{"formula": "Rb₂K₂AlGa₃H₁₆", "sg": "Fmmm, orthorhombic", "xc": "PBEsol", "conduction-band effective mass [m_e]": 0.57}
{"formula": "MgCdZnTe₃", "sg": "P6₃mc, hexagonal", "xc": "PBEsol", "conduction-band effective mass [m_e]": 0.10}
{"formula": "Al₄GaP₄Sb", "sg": "Cm, monoclinic", "xc": "PBE", "remark": "doubtful", "conduction-band effective mass [m_e]": 0.35}
{"formula": "Mo3WSe6Te2", "case": "sheet", "xc": "PBEsol", "conduction-band effective mass [m_e]": 0.62}